Zr5Ir3 (space group P6_3/mcm, no. 193), point defect Au_Ir, with 16.7% gold by PBEsol → electronic DOS in a window of about ±0.4 eV centered on the Fermi energy 0.919 states/eV per atom
Sb6S3Se2Te4 (space group Cm) by HSE06+D3 → cell parameter a 21.17 Å, length of lattice vector b 4.078 Å, c-axis lattice parameter 10.34 Å, ρ 5.748 g/cm3, mean NN distance 2.787 Å, conventional-cell β 104.7 degrees